Q: What does r2SCAN+rVV10//rev-vdW-DF2 give for scission of chemisorbed CHCCHCHCHC into adsorbed CCHCHCHC and adsorbed CH on CsCl-type RuSi(110) with Ru/Si termination (remark: not checked against measurements)?
A: The reaction energy with each species adsorbed separately is 0.52 eV.

Task: estimate the RPBE//rev-vdW-DF2 result for CCO* → CO* + C* on Mo(110) (remark: not checked against measurements).
Answer: reaction energy with each species adsorbed separately -0.23 eV

Task: estimate the rev-vdW-DF2//r2SCAN+rVV10 result for the etch step *NiCl + *Cl → NiCl2(g) (the Ni is an adatom, and takes Cl from the terrace) on Cl-covered NiAl(110) (4.3 Cl/nm² on the terrace) (simulation cell with a 0.92 nm² cross-section parallel to the surface) (remark: not checked against measurements; the product is barely a minimum).
Answer: reaction energy excluding product desorption 0.25 eV

Task: estimate the r2SCAN+rVV10//rev-vdW-DF2 result for the elementary step SiFI2* → SiFI* + I* on the Si-terminated (011) surface of MnP-type RhSi (axes b < a < c) (remark: not checked against measurements).
Answer: reaction energy with each species adsorbed separately -0.59 eV